DFT results

| crystal | symmetry | theory | wavelength of the reflectance dip [nm] | reflectance at the local minimum of the reflection spectrum [%] |
|---|---|---|---|---|
| In5Mg6Sb | #10 | DFT-r2SCAN | 660 | 74 |